Simulation summary

PBEsol run on Ti3ZnCo2 (space group P4/mmm) finished: elastic stiffness constant C33 = 195.4 GPa, elastic stiffness constant C44 = 61.62 GPa, VRH Poisson's ratio = 0.364, longitudinal wave velocity of the polycrystalline aggregate = 5.855 km/s, S-wave velocity of the polycrystalline material = 2.706 km/s, θ_D from elastic constants = 382.4 K
PBEsol run on Y3Pd2Al (space group P4/mmm) finished: elastic stiffness constant C33 = 104.7 GPa, elastic stiffness constant C44 = 39.42 GPa, ħω_p (directional average) = 4.361 eV, bare in-plane plasma frequency ω_p,ab = 4.503 eV, ħω_p,c = 4.061 eV, ⟨ρλ⟩ (orientational average) = 13.78 10⁻¹⁶ Ω m²
PBEsol run on K2Na2SSe (space group P4mm) finished: elastic stiffness constant C33 = 40.55 GPa, elastic stiffness constant C44 = 12.33 GPa, median of the optical transition energies = 5.509 eV, VRH Poisson's ratio = 0.267, longitudinal wave velocity of the polycrystalline aggregate = 4.125 km/s, S-wave velocity of the polycrystalline material = 2.327 km/s
HSE06+D3(BJ) run on Pd5SnSe2 (space group I4/mmm) finished: elastic stiffness constant C33 = 91.73 GPa, elastic stiffness constant C44 = 54.51 GPa, VRH Poisson's ratio = 0.279
PBEsol run on MnPtBr6 (space group R-3) finished: elastic stiffness constant C33 = 65.48 GPa, elastic stiffness constant C44 = 24.37 GPa, highest zone-center phonon frequency of the computed cell = 211.9 1/cm, VRH Poisson's ratio = 0.256, longitudinal wave velocity of the polycrystalline aggregate = 3.027 km/s, S-wave velocity of the polycrystalline material = 1.733 km/s
PBEsol run on Ni4ZnAs3 (space group P-6m2) finished: elastic stiffness constant C33 = 223.9 GPa, elastic stiffness constant C44 = 77.10 GPa, VRH Poisson's ratio = 0.357, longitudinal wave velocity of the polycrystalline aggregate = 5.193 km/s, S-wave velocity of the polycrystalline material = 2.446 km/s, θ_D from elastic constants = 342.5 K
HSE06 run on YPt5Al2 (space group I4/mmm) finished: elastic stiffness constant C33 = 270.4 GPa, elastic stiffness constant C44 = 93.30 GPa, VRH Poisson's ratio = 0.315, longitudinal wave velocity of the polycrystalline aggregate = 4.476 km/s, S-wave velocity of the polycrystalline material = 2.328 km/s, θ_D from elastic constants = 309.8 K
PBEsol run on SrCoO6I (space group P312) finished: elastic stiffness constant C33 = 130.4 GPa, elastic stiffness constant C44 = 44.52 GPa, VRH Poisson's ratio = 0.293, longitudinal wave velocity of the polycrystalline aggregate = 5.850 km/s, S-wave velocity of the polycrystalline material = 3.166 km/s, θ_D from elastic constants = 446.0 K
HSE06 run on AlMo7 (space group P4/mmm) finished: elastic stiffness constant C33 = 399.7 GPa, elastic stiffness constant C44 = 111.3 GPa, VRH Poisson's ratio = 0.302, longitudinal wave velocity of the polycrystalline aggregate = 6.582 km/s, S-wave velocity of the polycrystalline material = 3.506 km/s, θ_D from elastic constants = 469.8 K
PBEsol run on MgYZn2Ga (space group I-4m2) finished: elastic stiffness constant C33 = 113.5 GPa, elastic stiffness constant C44 = 46.60 GPa, VRH Poisson's ratio = 0.276, longitudinal wave velocity of the polycrystalline aggregate = 4.738 km/s, S-wave velocity of the polycrystalline material = 2.636 km/s, θ_D from elastic constants = 329.0 K
PBEsol run on Cs2NbOF5 (space group I4mm) finished: elastic stiffness constant C33 = 19.39 GPa, elastic stiffness constant C44 = 4.88 GPa, VRH Poisson's ratio = 0.340, longitudinal wave velocity of the polycrystalline aggregate = 2.244 km/s, S-wave velocity of the polycrystalline material = 1.104 km/s, θ_D from elastic constants = 133.0 K
PBEsol run on Sc3IrIn2Al3 (space group P-62m) finished: elastic stiffness constant C33 = 168.8 GPa, elastic stiffness constant C44 = 77.09 GPa, VRH Poisson's ratio = 0.243, longitudinal wave velocity of the polycrystalline aggregate = 5.287 km/s, S-wave velocity of the polycrystalline material = 3.079 km/s, θ_D from elastic constants = 380.5 K
PBEsol run on Li2InAlSe4 (space group I-4) finished: elastic stiffness constant C33 = 49.84 GPa, elastic stiffness constant C44 = 22.88 GPa, VRH Poisson's ratio = 0.317, longitudinal wave velocity of the polycrystalline aggregate = 3.734 km/s, S-wave velocity of the polycrystalline material = 1.933 km/s, θ_D from elastic constants = 222.4 K
PBEsol run on Rh4NiIrAl6 (space group I4/mmm) finished: elastic stiffness constant C33 = 298.8 GPa, elastic stiffness constant C44 = 120.0 GPa, VRH Poisson's ratio = 0.316, longitudinal wave velocity of the polycrystalline aggregate = 6.109 km/s, S-wave velocity of the polycrystalline material = 3.167 km/s, θ_D from elastic constants = 448.8 K
HSE06 run on CaScCu2Si2 (space group P-3m1) finished: elastic stiffness constant C33 = 92.55 GPa, elastic stiffness constant C44 = 42.34 GPa, VRH Poisson's ratio = 0.228, longitudinal wave velocity of the polycrystalline aggregate = 5.976 km/s, S-wave velocity of the polycrystalline material = 3.547 km/s, θ_D from elastic constants = 447.5 K
PBEsol run on Sc4Ru (space group I4/m) finished: elastic stiffness constant C33 = 162.4 GPa, elastic stiffness constant C44 = 36.07 GPa, VRH Poisson's ratio = 0.300, longitudinal wave velocity of the polycrystalline aggregate = 5.022 km/s, S-wave velocity of the polycrystalline material = 2.682 km/s, θ_D from elastic constants = 324.6 K
PBEsol run on Zr2V3Al (space group R-3m) finished: elastic stiffness constant C33 = 233.2 GPa, elastic stiffness constant C44 = 49.10 GPa, bare in-plane plasma frequency ω_p,ab = 3.968 eV, ⟨ρλ⟩ (orientational average) = 8.175 10⁻¹⁶ Ω m², ρ_0λ within the basal plane = 7.916 10⁻¹⁶ Ω m², VRH Poisson's ratio = 0.363
PBEsol run on BaLa2Se3 (space group P-3m1) finished: elastic stiffness constant C33 = 90.88 GPa, elastic stiffness constant C44 = 51.53 GPa, ħω_p (directional average) = 3.281 eV, bare in-plane plasma frequency ω_p,ab = 3.533 eV, ħω_p,c = 2.709 eV, ⟨ρλ⟩ (orientational average) = 25.02 10⁻¹⁶ Ω m²
rVV10 run on Pt3TeSSe4 (space group P3m1) finished: elastic stiffness constant C33 = 42.33 GPa, elastic stiffness constant C44 = 25.71 GPa, VRH Poisson's ratio = 0.268
HSE06 run on MoRu4Co (space group R3) finished: elastic stiffness constant C33 = 369.8 GPa, elastic stiffness constant C44 = 151.3 GPa, VRH Poisson's ratio = 0.297, longitudinal wave velocity of the polycrystalline aggregate = 6.444 km/s, S-wave velocity of the polycrystalline material = 3.462 km/s, θ_D from elastic constants = 488.6 K
HSE06+D3(BJ) run on ReMoS3Te (space group P3m1) finished: elastic stiffness constant C33 = 89.22 GPa, elastic stiffness constant C44 = 26.72 GPa, VRH Poisson's ratio = 0.224
PBEsol run on ScNbV2P2 (space group I4mm) finished: elastic stiffness constant C33 = 325.0 GPa, elastic stiffness constant C44 = 97.55 GPa, VRH Poisson's ratio = 0.297
HSE06 run on MoRu2Ni2 (space group I4mm) finished: elastic stiffness constant C33 = 357.1 GPa, elastic stiffness constant C44 = 180.8 GPa, VRH Poisson's ratio = 0.318, longitudinal wave velocity of the polycrystalline aggregate = 6.306 km/s, S-wave velocity of the polycrystalline material = 3.260 km/s, θ_D from elastic constants = 467.6 K
LDA run on LaAsO3 (space group R3m) finished: elastic stiffness constant C33 = 23.23 GPa, elastic stiffness constant C44 = 13.46 GPa, VRH Poisson's ratio = 0.382, longitudinal wave velocity of the polycrystalline aggregate = 3.728 km/s, S-wave velocity of the polycrystalline material = 1.627 km/s, θ_D from elastic constants = 205.4 K
HSE06 run on CuNb2Sb3 (space group P-4m2) finished: elastic stiffness constant C33 = 253.4 GPa, elastic stiffness constant C44 = 89.93 GPa, VRH Poisson's ratio = 0.237, longitudinal wave velocity of the polycrystalline aggregate = 5.335 km/s, S-wave velocity of the polycrystalline material = 3.131 km/s, θ_D from elastic constants = 383.6 K
PBEsol run on SrCaHg2Sn2 (space group P3m1) finished: elastic stiffness constant C33 = 61.99 GPa, elastic stiffness constant C44 = 36.69 GPa, VRH Poisson's ratio = 0.247, longitudinal wave velocity of the polycrystalline aggregate = 3.288 km/s, S-wave velocity of the polycrystalline material = 1.906 km/s, θ_D from elastic constants = 210.6 K
PBEsol run on LaPtGe2Sn (space group I4mm) finished: elastic stiffness constant C33 = 137.9 GPa, elastic stiffness constant C44 = 23.46 GPa, VRH Poisson's ratio = 0.371, longitudinal wave velocity of the polycrystalline aggregate = 3.842 km/s, S-wave velocity of the polycrystalline material = 1.738 km/s, θ_D from elastic constants = 209.3 K
PBEsol run on MoPd3 (space group P63/mmc) finished: elastic stiffness constant C33 = 414.7 GPa, elastic stiffness constant C44 = 72.94 GPa, highest zone-center phonon frequency of the computed cell = 236.0 1/cm, VRH Poisson's ratio = 0.326, longitudinal wave velocity of the polycrystalline aggregate = 5.546 km/s, S-wave velocity of the polycrystalline material = 2.817 km/s
PBEsol run on ScAgSSe (space group R-3m) finished: elastic stiffness constant C33 = 110.9 GPa, elastic stiffness constant C44 = 37.09 GPa, VRH Poisson's ratio = 0.418
PBEsol run on Ca2La2Rh (space group P4/mmm) finished: elastic stiffness constant C33 = 57.55 GPa, elastic stiffness constant C44 = 13.60 GPa, ħω_p (directional average) = 2.949 eV, bare in-plane plasma frequency ω_p,ab = 3.026 eV, ħω_p,c = 2.791 eV, ⟨ρλ⟩ (orientational average) = 20.90 10⁻¹⁶ Ω m²
HSE06 run on Sr2Ir2AlSi (space group P4mm) finished: elastic stiffness constant C33 = 28.81 GPa, elastic stiffness constant C44 = 31.36 GPa, VRH Poisson's ratio = 0.159, longitudinal wave velocity of the polycrystalline aggregate = 3.697 km/s, S-wave velocity of the polycrystalline material = 2.353 km/s, θ_D from elastic constants = 267.8 K
PBEsol run on YCuOTe (space group P4/nmm) finished: elastic stiffness constant C33 = 106.5 GPa, elastic stiffness constant C44 = 23.75 GPa, VRH Poisson's ratio = 0.317, longitudinal wave velocity of the polycrystalline aggregate = 4.365 km/s, S-wave velocity of the polycrystalline material = 2.258 km/s, θ_D from elastic constants = 287.1 K